hcp Ru (21-31) twin boundary, Co segregant (one impurity atom per 0.93 nm²) was studied in RPBE (remark: the same calculation in r2SCAN missed its lab check), where its lowest segregation energy, referenced to a substitutional site in bulk Ru (negative values favour segregation) equals -0.42 eV.
Within ωB97M-V/SMD//B3LYP-D4 with 12 explicit outer waters plus a DLPNO-CCSD(T) correction found without them, the aqueous ligand exchange [In(H2O)6]³⁺ + C3H2O4²⁻ → [In(C3H2O4)(H2O)4]⁺ + 2 H2O (ligand, in any protonation state: malonate) (remark: the same calculation in ωB97M-V/SMD missed its lab check; the method's mean absolute error on like measurements is 2.3 log units) is found to have a common logarithm of the equilibrium binding constant at 25 °C of 11.3.
Within r²SCAN-D4//PBE0-D3(BJ), the gas-phase reaction Al(CH3CH(CH3)O)(C2H5)2 → Al(CH3CH(CH3)O)(C2H5) + C2H5 (remark: not checked against measurements) is found to have a ΔH_rxn at 298 K of 287.8 kJ mol⁻¹.
the breakup of surface-bound CHC into adsorbed CH and a C adatom on the aluminum-terminated (110) face of gamma-phase TiAl was studied in rev-vdW-DF2 (remark: this method missed its lab check), where its forward activation barrier from the adsorbed reactant equals 0.90 eV.
A B(Mg) center in B1 MgO (off-centre B configuration, q = +1, n_def = 1 × 10^20 cm^-3, phonon–electron scattering omitted) was studied in PBEsol (partly with r²SCAN force constants) + T-matrix and Boltzmann transport (remark: the same calculation in r2SCAN missed its lab check on dopants that give free carriers), where its avg. phonon-defect scattering rate (ΔM only, f = 2 THz) equals 0.029 ns⁻¹, its avg. phonon-defect scattering rate (ΔM only, f = 3 THz) equals 0.15 ns⁻¹, its avg. phonon-defect scattering rate (ΔM only, f = 4 THz) equals 0.47 ns⁻¹, its avg. phonon-defect scattering rate (ΔM only, f = 6 THz) equals 2.4 ns⁻¹, its avg. phonon-defect scattering rate (ΔM only, f = 8 THz) equals 11 ns⁻¹ and its avg. phonon-defect scattering rate (ΔM only, f = 12 THz) equals 14 ns⁻¹.
Within optB88-vdW//rev-vdW-DF2, the reaction AlCpCl2* → AlCl2* + (Cp)* on Al-terminated Al3Ta(110) (remark: the same calculation in rev-vdW-DF2 missed its lab check; the saddle has no imaginary mode on a rigid slab) is found to have a forward activation barrier from the adsorbed reactant of 0.61 eV and a transition-state energy relative to the gas-phase reactant of -1.84 eV.
Within LC-ωPBE-D3(BJ)/SMD//B3LYP-D4, the aqueous cleavage of the Si-N bond of Si(NH2)2-NH in the ring Si(NH2)2NH(SiH2NH) (a cluster model of silicon nitride) by HF with H3O⁺ (3 further explicit waters, etchant at 1 mol/L, its parts already together, an alternative to the lowest path found, associative path) (remark: this method missed its lab check; ωB97M-V's Si-N barriers are far below those from measured etch rates) is found to have a maximum Gibbs energy rise from the reactants or any minimum to a later transition state at 25 °C of 17.8 kJ mol⁻¹.
the reaction Al(CH3)2Cl2* + Rh(PF3)2* → Rh(CH3)(PF3)2* + Al(CH3)Cl2* on the Al/Rh-terminated RhAl(110) surface was studied in r²SCAN+rVV10//rev-vdW-DF2 (remark: the same calculation in rev-vdW-DF2 missed its lab check), where its transition-state energy relative to the separately adsorbed reactants equals 1.56 eV.
cleavage of the Ru(NH3)–CO bond in gas-phase Ru(CO)(NH3) was studied in CCSD(T)//ωB97X-D3(BJ) (remark: not checked against measurements; a ground state's spin is unsure), where its BDE at 0 K equals 2.79 eV.
a single interstitial Ru atom in a-Nb2O5 (q = +3 e, Fermi level in mid-gap, arithmetic mean over the global-minimum sites of the cells) was studied in DD-PBE0 on r²SCAN geometries (remark: not checked against measurements; a learned potential made the glass; the glass settled further in some cells), where its formation energy with μ_Ru set to the energy of an isolated Ru atom equals -6.46 eV.
Within optB88-vdW//r²SCAN+rVV10, the reaction Mo(CO)6 → Mo(CO)5* + CO* at a full inhibitor layer of methanesulfonic acid (bound by MeSO3H → CH3SO3* + ½ H2; 6.1 per nm²) on clean W(110) (slab cell with a surface area of 1.48 nm²) (remark: not checked against measurements; from a constrained structure, not a true saddle) is found to have a saddle-point energy relative to the isolated reactants of 7.45 eV, an activation energy from the adsorbed state of 7.92 eV and a change in transition-state energy on inhibition, inhibited minus uninhibited, most favourable site on each surface of 11.95 eV.
A Zn atom (bonded to 5 O; to 4 O without the defect; 3.22 Å from the defect) at an O vacancy (charge 0; the missing O was bonded to 3 In and 1 Ga; nearest metals In at 1.5 Å, In at 1.9 Å, Ga at 2.4 Å, In at 2.8 Å and Zn at 3.2 Å) in amorphous mixed oxide of indium, gallium and zinc in the atomic proportions 2:1:1 was studied in r2SCAN (remark: not checked against measurements; a learned potential made the glass; includes a lasting rearrangement of the glass; with the core hole its sign may differ), where its initial-state ΔBE(Zn 1s) vs. the Zn mean in the defect-free film equals -0.06 eV and its Zn 1s binding energy shift in the initial-state approximation, relative to the same atom without the defect equals -0.29 eV.
Al in place of one Si atom 0.6 Å below the Si-terminated C54-TiSi2(111) surface (axes a < b < c) was studied in rev-vdW-DF2 (remark: the clean surface is partly reconstructed), where its height h of Al above the top atoms of the bare surface equals -0.50 Å, its Al offset from the lattice site equals 0.12 Å, its shortest Al–Si distance equals 2.50 Å, its shortest Al–Ti distance equals 2.59 Å, its atoms-in-molecules (AIM) charge of aluminum equals 0.33 e and its maximum atomic displacement d_max in the host equals 0.18 Å.
Si–N bond rupture upon HF attack on the silicon nitride model compound Si(NH2)2F-NHSiH3 in aqueous media (1 further explicit water, etchant at 1 mol/L, an alternative to the lowest path found, associative path) was studied in DLPNO-CCSD(T)/CBS//B3LYP-D4 plus ωB97M-V/SMD solvation (remark: this method missed its lab check; ωB97M-V's Si-N barriers are far below those from measured etch rates), where its maximum Gibbs energy rise from the reactants or any minimum to a later transition state at 25 °C equals 101.2 kJ mol⁻¹.
Within ωB97M-V//PBE0-D3(BJ), the gas-phase reaction InH2(vinyl) → InH2 + vinyl (remark: not checked against measurements) is found to have a bond-breaking enthalpy at 298 K of 306.1 kJ mol⁻¹, a Gibbs free energy change of the reaction at 298 K and 1 bar of 259 kJ mol⁻¹, a Gibbs free energy change of the reaction at 500 K and 1 bar of 227 kJ mol⁻¹ and a Gibbs free energy change of the reaction at 700 K and 1 bar of 196 kJ mol⁻¹.
An O atom (bonded to 3 Ga; 2.80 Å from the defect) at interstitial H (charge -1; as a hydroxyl; nearest metals Ga at 2.5 Å, Ga at 2.6 Å, Ga at 2.6 Å, In at 2.7 Å and Ga at 3.4 Å) in amorphous In-Ga-Zn oxide (In:Ga:Zn = 1:2:1) was studied in HSE06 on r²SCAN geometries (remark: such values missed their lab check; a learned potential made the glass; metals trap two of the electrons, and in HSE06 such forms are almost never as stable as charge +1; includes a lasting rearrangement of the glass), where its ¹⁷O quadrupolar coupling constant C_Q equals 4.44 MHz.
the gas-phase reaction TeH(hmds) → Te + SiMe3(NHSiMe3) (hmds: bis(trimethylsilyl)amido) was studied in transition-state theory on PBE0-D3(BJ) (remark: not checked against measurements; the products need a change of spin), where its log10 k_uni (s⁻¹) in the high-pressure limit at 200 °C equals -2.1, its log10 k_uni (s⁻¹) in the high-pressure limit at 300 °C equals 0.5 and its log10 k_uni (s⁻¹) in the high-pressure limit at 400 °C equals 2.4.
A Y atom (bonded to 6 O at 2.17 to 2.42 Å; 5.1 Å into the amorphous Y2O3 from the interface) in a stack of amorphous SiO2 with an amorphous Y2O3 overlayer was studied in HSE06 (remark: one small model of the interface), where its net charge on Y from ground-state IAO population analysis equals 1.23 e.
Within HSE06 ΔSCF, a Hf atom (bonded to 8 O at 2.03 to 2.81 Å; 3.0 Å into the amorphous HfO2 from the interface) in a stack of HfO2 on (001)-oriented Si (remark: atoms' shifts narrowly missed their lab check; one small model of the interface; the frozen core made Hf's shifts 21% too large in test molecules) is found to have a Hf 4f chemical shift from the average binding energy in the bulk-like region of the amorphous HfO2 of 0.01 eV.
An O atom (bonded to 3 In and 1 Ga at 1.85 to 2.35 Å) in amorphous mixed oxide of indium, gallium and zinc in the atomic proportions 4:1:1 (undefected host, quenched structure no. 3) was studied in r²SCAN with semicore states (remark: such values missed their lab check; a learned potential made the glass), where its ¹⁷O quadrupolar coupling constant C_Q equals 3.61 MHz.
A Ga atom (bonded to 5 O; 3.74 Å from the defect) at an O vacancy (charge 0; the missing O was bonded to 1 In and 2 Ga; nearest metals Ga at 1.3 Å, Ga at 1.6 Å, In at 2.2 Å, In at 3.4 Å and Ga at 3.4 Å) in amorphous mixed oxide of indium, gallium and zinc in the atomic proportions 1:4:1 was studied in LAK on r²SCAN geometries (remark: such values missed their lab check; a learned potential made the glass), where its C_Q(⁷¹Ga) equals -10.0 MHz.
Within r²SCAN with HSE06 band edges, a F(C) center in 4H-SiC (P63mc, #186) (Wyckoff 2b site, 4-fold coordinated by Si, mean neighbour distance 1.88 Å) (remark: a charge may not be stable; the host's gap may be too narrow) is found to have a transition level ε(2+/+) measured from the VBM of 1.32 eV, a transition level ε(2+/+) measured down from the CBM of 1.82 eV, a transition level ε(0/−) measured from the VBM of 3.06 eV and a transition level ε(0/−) measured down from the CBM of 0.08 eV.
The C(Si)-Cu(i) complex in α-quartz SiO2 (P3221, #154) (charge 0, spin 1/2, about C2 symmetry, nucleus: Cu with 2 O at 1.78 Å and 1 C at 1.91 Å, part of the defect and with the most spin) was studied in PBEsol on HSE06 geometries (remark: transition-metal guests' couplings missed their lab check; the orbital term is left out, and may be large), where its anisotropic part (A∥ − A_iso)/2 of the ⁶³Cu hyperfine interaction equals -190 MHz.
Within LDA, wurtzite AlN with La on 33.3% of the cation sites ((0001) film at +1% biaxial strain, one quasi-random Al32La16N48 cell) (remark: the same calculation in r2SCAN+rVV10 missed its lab check) is found to have a squared thickness-mode coupling factor k_t² of 5.5 %.
Within r2SCAN, an Al(Ni) center in orthorhombic NiSi (Pnma, #62) (remark: not checked against measurements) is found to have a relaxation volume of 7.4 Å^3, a formation energy sensitivity to equibiaxial tensile strain in the (001) plane, ∂E_form/∂ε of -123 meV/% and a dE_f/dε (uniaxial stress ∥ [100], tensile ε > 0) of -4 meV/%.
Within LAK on r²SCAN geometries, an In atom (bonded to 6 O at 2.13 to 2.36 Å) in amorphous In-Ga-O with In:Ga = 3:1 (undefected host, quenched structure no. 2) (remark: such values missed their lab check, which had only other elements; a learned potential made the glass) is found to have a nuclear quadrupole interaction constant C_Q(¹¹⁵In) of 187 MHz.
Within optB88-vdW//rev-vdW-DF2, SiH4* dissociation into SiH3* + H* on the Rh(111) surface at an acac coverage of 1.3 nm⁻² (1.57 nm² cell, acac: acetylacetonate) (remark: the same calculation in rev-vdW-DF2 missed its lab check on clean surfaces' barriers; the path may rise further; only an estimate, as no saddle converged; further bonds break past the saddle) is found to have a transition-state energy relative to the gas-phase reactant of -0.25 eV.
Within r²SCAN+rVV10//rev-vdW-DF2, atomic Br adlayer on Al/Sc-terminated Al3Sc(111) (lateral cell area: 1.16 nm²) (remark: not checked against measurements; lies above a mixture of thinner and denser layers in rev-vdW-DF2) is found to have an average formation energy per adsorbate at a coverage of 8.6 nm⁻², relative to gas-phase Br2 of -2.11 eV.
Lu-substituted wurtzite AlN (8.33% cation-site substitution) ((0001) layer biaxially strained by -3%, one Al44Lu4N48 quasirandom cell, no configurational averaging) was studied in LDA (remark: not checked against measurements), where its clamped static relative permittivity perpendicular to the c axis equals 8.19 and its static dielectric constant along c at fixed strain equals 9.59.
An O atom (bonded to 1 In, 1 Ga and 2 Zn at 1.85 to 2.24 Å) in amorphous In-Ga-Zn oxide (In:Ga:Zn = 4:2:3) (defect-free, quenched sample 5) was studied in LAK on r²SCAN geometries (remark: such values missed their lab check; a learned potential made the glass), where its ¹⁷O quadrupolar coupling constant C_Q equals -2.18 MHz.
Within PBEsol ΔSCF on HSE06 geometries, an Al atom (bonded to 3 O at 1.81 to 1.85 Å and 1 C at 2.02 Å; 1.3 Å into the amorphous Al2O3 from the interface at the C face (000-1) of 4H-SiC) in a stack of Al2O3/4H-SiC(0001) interface (remark: atoms' shifts narrowly missed their lab check; one small model of the interface; the frozen core made Al's shifts 12% off in test molecules) is found to have an Al 2p chemical shift from the average binding energy in the bulk-like region of the amorphous Al2O3 of -0.20 eV, an initial-state Al 2p core-level shift with respect to the average line position inside the a-Al2O3 of 0.24 eV and a final-state (relaxation) component of the Al 2p chemical shift referenced to the mean peak position inside the amorphous Al2O3 of -0.44 eV.
Within scalar-relativistic LDA, an isolated neutral Kr–W atom pair (lowest-energy state found, zero impact parameter, as a function of c.m. collision energy) (remark: not checked against measurements; lacks spin-orbit coupling, which matters here) is found to have a r_min at 1 eV of 2.240 Å, a r_min at 3 eV of 1.988 Å, a r_min at 10 eV of 1.724 Å, a r_min at 30 eV of 1.470 Å and a r_min at 100 eV of 1.178 Å.